SrZr2N2S2 (Immm, #71) was studied in r2SCAN, where its bulk modulus B equals 99 GPa. Within r2SCAN, W2MoN6 (R32) is found to have a bulk modulus B of 367 GPa. AlMo5O9 (P-3, #147) was studied in r2SCAN+U, where its bulk modulus B equals 200 GPa. Within r2SCAN+U, Mn2HfF12 (R-3) is found to have a bulk modulus B of 9 GPa.